At the r²SCAN level, triclinic Cu2 O6 Ru1 (P-1, No. 2) shows an average volume per atom of 11.1 Å³ per atom.
When SnWO4 (β (cubic), P213) is measured, the band gap is 2.7 eV (direct, approximate). At the r2SCANh level, orthorhombic SnWO4 (stannous tungstate) (Pnna, No. 52) shows a calculated minimum direct band gap of 2.21 eV and a volumetric mass density of 7.40 g cm⁻³.
According to r2SCAN+rVV10, tetragonal Cs1 Se2 V1(211) (I-42d, No. 122) has a γ_surf of 0.42 J m⁻².
According to r²SCAN, tetragonal ordered Sn0.5Ge0.25Si0.25 (P4/nmm, No. 129) has a formation energy per atom of 0.33 eV atom⁻¹.